Calculations on Mg₂In₃Bi (P-1) with r2SCAN yield a ħω_p of 4.67 eV, an rms band velocity at the Fermi level of 7.82 ×10⁵ m/s, a product of resistivity and mean free path of 18.8 ×10⁻¹⁶ Ω m², a smallest intraband plasma frequency of 3.70 eV, a ħω_p (max) of 5.26 eV and a product of bulk resistivity and mean free path (ρ_0λ) along the optimal axis of 15.0 ×10⁻¹⁶ Ω m².
With r2SCAN, we obtain for Pd₂Cu₅Au₂ (C2/m) a ħω_p of 6.53 eV, an rms band velocity at the Fermi level of 8.68 ×10⁵ m/s, a product of resistivity and mean free path of 10.4 ×10⁻¹⁶ Ω m², a smallest intraband plasma frequency of 6.29 eV, a ħω_p (max) of 6.66 eV and a product of bulk resistivity and mean free path (ρ_0λ) along the optimal axis of 9.30 ×10⁻¹⁶ Ω m².
Calculations on YScMn₂Si₂ (P4mm) with r2SCAN yield a ħω_p of 1.42 eV, an rms band velocity at the Fermi level of 1.63 ×10⁵ m/s, a product of resistivity and mean free path of 41.9 ×10⁻¹⁶ Ω m², a smallest intraband plasma frequency of 1.33 eV, a ħω_p (max) of 1.58 eV and a product of bulk resistivity and mean free path (ρ_0λ) along the optimal axis of 35.3 ×10⁻¹⁶ Ω m².
With r2SCAN, we obtain for MnCoZn₂ (I4/mmm) a ħω_p of 4.10 eV, an rms band velocity at the Fermi level of 5.05 ×10⁵ m/s, a product of resistivity and mean free path of 15.5 ×10⁻¹⁶ Ω m², a smallest intraband plasma frequency of 1.50 eV, a ħω_p (max) of 4.90 eV and a product of bulk resistivity and mean free path (ρ_0λ) along the optimal axis of 11.0 ×10⁻¹⁶ Ω m².
With r2SCAN, we obtain for BaAuGa₂Ge (I4mm) a ħω_p of 4.58 eV, an rms band velocity at the Fermi level of 7.43 ×10⁵ m/s, a product of resistivity and mean free path of 18.5 ×10⁻¹⁶ Ω m², a smallest intraband plasma frequency of 3.26 eV, a ħω_p (max) of 5.11 eV and a product of bulk resistivity and mean free path (ρ_0λ) along the optimal axis of 14.7 ×10⁻¹⁶ Ω m².
With r2SCAN, we obtain for Ce₂Ni₂Sn (Immm) a ħω_p of 2.45 eV, an rms band velocity at the Fermi level of 2.02 ×10⁵ m/s, a product of resistivity and mean free path of 20.5 ×10⁻¹⁶ Ω m², a smallest intraband plasma frequency of 2.34 eV, a ħω_p (max) of 2.56 eV and a product of bulk resistivity and mean free path (ρ_0λ) along the optimal axis of 19.0 ×10⁻¹⁶ Ω m².
With r2SCAN, we obtain for LaCu₂Ga₅ (Immm) a ħω_p of 4.66 eV, an rms band velocity at the Fermi level of 7.46 ×10⁵ m/s, a product of resistivity and mean free path of 18.0 ×10⁻¹⁶ Ω m², a smallest intraband plasma frequency of 4.05 eV, a ħω_p (max) of 5.39 eV and a product of bulk resistivity and mean free path (ρ_0λ) along the optimal axis of 14.3 ×10⁻¹⁶ Ω m².
With r2SCAN, we obtain for Mg4Ag3Au (R-3m) a ħω_p of 7.96 eV, an rms band velocity at the Fermi level of 12.8 ×10⁵ m/s, a product of resistivity and mean free path of 10.2 ×10⁻¹⁶ Ω m², a smallest intraband plasma frequency of 7.71 eV, a ħω_p (max) of 8.08 eV and a product of bulk resistivity and mean free path (ρ_0λ) along the optimal axis of 9.90 ×10⁻¹⁶ Ω m².
With r2SCAN, we obtain for LaAl₃Si₂ (P6/mmm) a ħω_p of 6.05 eV, an rms band velocity at the Fermi level of 7.48 ×10⁵ m/s, a product of resistivity and mean free path of 11.0 ×10⁻¹⁶ Ω m², a smallest intraband plasma frequency of 5.05 eV, a ħω_p (max) of 7.67 eV and a product of bulk resistivity and mean free path (ρ_0λ) along the optimal axis of 7.47 ×10⁻¹⁶ Ω m².
With r2SCAN, we obtain for Ta₆Cr₅Mn (Immm) a ħω_p of 5.62 eV, an rms band velocity at the Fermi level of 5.04 ×10⁵ m/s, a product of resistivity and mean free path of 8.52 ×10⁻¹⁶ Ω m², a smallest intraband plasma frequency of 5.30 eV, a ħω_p (max) of 6.07 eV and a product of bulk resistivity and mean free path (ρ_0λ) along the optimal axis of 7.13 ×10⁻¹⁶ Ω m².
Calculations on La₂Ru₃Ga₅ (Ibam) with r2SCAN yield a ħω_p of 2.13 eV, an rms band velocity at the Fermi level of 2.44 ×10⁵ m/s, a product of resistivity and mean free path of 28.6 ×10⁻¹⁶ Ω m², a smallest intraband plasma frequency of 2.02 eV, a ħω_p (max) of 2.18 eV and a product of bulk resistivity and mean free path (ρ_0λ) along the optimal axis of 26.6 ×10⁻¹⁶ Ω m².
With r2SCAN, we obtain for TiVS₂ (Pmma) a ħω_p of 1.64 eV, an rms band velocity at the Fermi level of 2.21 ×10⁵ m/s, a product of resistivity and mean free path of 44.6 ×10⁻¹⁶ Ω m², a smallest intraband plasma frequency of 1.48 eV, a ħω_p (max) of 1.77 eV and a product of bulk resistivity and mean free path (ρ_0λ) along the optimal axis of 39.2 ×10⁻¹⁶ Ω m².